Computed values

- monoclinic ZnNiAs<sub>2</sub>O<sub>7</sub> (space group P2<sub>1</sub>/c), Va<sub>O</sub><sup>×</sup> defect: r²SCAN+U change in net magnetic moment per vacancy 0.00 Bohr magnetons
- MnAl4 (space group I4/m), (121) surface: r²SCAN (remark: on (121), next to Al and Mn) E<sub>FS</sub>(N<sub>2</sub> dissociation, adjacent fragments, r²SCAN) -1.41 eV
- cubic Y<sub>3</sub>Cu<sub>3</sub>Sb<sub>4</sub> (space group I-43d), (111) surface: r²SCAN+rVV10 (remark: may be polar) specific surface energy 1.4 J/m2
- monoclinic CdSnAsP (space group Cc): HSE calculated minimum direct band gap 0.73 eV
- Li4SrCu2 (space group Cmmm), (001) surface: r²SCAN specific surface energy 0.6 J/m2
- MgHgZn2S4 (space group I-42m), (102) surface: r²SCAN r2SCAN energy change on adsorption of H<sub>2</sub> without dissociation -0.15 eV
- TaCo2Al5 (space group I4/mmm): r²SCAN charge-current spin polarization P<sub>j</sub> (majority spin positive) 0.00 %, smallest principal value of the plasma frequency tensor 1.74 eV, highest Drude plasma frequency along any direction 2.00 eV, ρλ product 57.3 10⁻¹⁶ Ω m², product of bulk resistivity and mean free path along the most favourable axis 44.5 10⁻¹⁶ Ω m², resistivity × electron MFP, worst axis 66.9 10⁻¹⁶ Ω m²
- triclinic Li<sub>2</sub>C<sub>2</sub>O<sub>2</sub>N<sub>8</sub>·4H<sub>2</sub>O (space group P-1): r²SCAN+D4 volume 9 Å^3/atom